First-principles data

MgZnTe2 (space group P3m1, trigonal) by PET-OMAD-S (machine-learned potential) -> formation enthalpy -0.59 eV atom⁻¹
BiSbSeTe2, sheet by r²SCAN+rVV10 (remark: doubtful: it includes the strain energy of another functional's geometry) -> formation enthalpy -0.21 eV atom⁻¹
TiNbCu2Al4 (space group P-4m2) by GGA-PBE -> formation enthalpy -0.21 eV atom⁻¹
Ni2AgCuSn4 (space group P2/m, monoclinic) by PET-OMat-S (machine-learned potential) -> formation enthalpy -0.11 eV atom⁻¹
Co2Ni2SiGe3 (space group P1), 2 + 2 superlattice by GGA-PBEsol -> formation enthalpy -0.41 eV atom⁻¹
WTeO6 (space group R-3), 1 + 1 superlattice by GGA-PBEsol -> formation enthalpy -1.52 eV atom⁻¹
IrNiPtCu3 (space group P3m1), 1 + 1 superlattice by GGA-PBE -> formation enthalpy 0.01 eV atom⁻¹
InGaSb2 (space group P3m1, trigonal), superlattice with 2/2 periodicity by SCAN (remark: doubtful: it includes the strain energy of another functional's geometry) -> formation enthalpy -0.13 eV atom⁻¹
AuCu2 (space group P-3m1, trigonal) by GGA-PBE (remark: doubtful: it includes the strain energy of another functional's geometry) -> formation enthalpy 0.09 eV atom⁻¹
cubic lanthanum aluminium oxide by r²SCAN -> formation enthalpy -3.62 eV atom⁻¹ [experiment: LaAlO3 (perovskite, R-3c): formation enthalpy -1801.6 kJ/mol (298 K)]
Mn2Cu2Cd2AlIn (space group P4mm), 2 + 2 superlattice by GGA-PBEsol -> formation enthalpy 0.08 eV atom⁻¹
Ga2SbBi (space group R3m, rhombohedral) by PBE+D3 (remark: doubtful: it includes the strain energy of another functional's geometry) -> formation enthalpy -0.07 eV atom⁻¹